DFT results

hybrid DFT (HSE06) predicts that Na3Ag3Sb2 [R-3m] (remark: without LO-TO splitting) has a highest zone-center phonon of 215 cm-1.
GFN1-xTB (tight binding) predicts that ZrSi5C6 [R3] (remark: without LO-TO splitting) has a highest zone-center phonon of 775 cm-1.